Calculated properties

## unsupported (100) nanosheet comprising 12 cationic layers of t-Hf0.5Zr0.5O2 (P42/nmc), indices in the a, b, c = 3.6, 3.6, 5.2 Å setting, Hf/Zr alternating plane by plane, adsorbate-free
r2SCAN+rVV10 results
remark: not checked against measurements; it may have no barrier to the lower form; only metastable
surface excess stress parallel to the cell edge of length 5.18 Å (positive values indicate tension): -2.26 N/m
τ_⊥ (surface stress normal to the 5.18 Å cell edge, tension positive): 8.96 N/m
absolute shear surface stress along the 5.18 Å lattice vector: 0.09 N/m

## tetragonal (P42/nmc) HfO2 with La on 12.5% of the cation sites and compensating vacancies on 3.12% of the O sites, stress-free, one quasi-random Hf28La4O62 cell
HSE06 on r2SCAN+rVV10 geometries results
remark: the same calculation in r2SCAN+rVV10 missed its lab check; the tetragonal cell is distorted, and is tetragonal only on average; nearer to cubic than to tetragonal
energy relative to the polar orthorhombic Pca2_1 phase: -15.1 meV per formula unit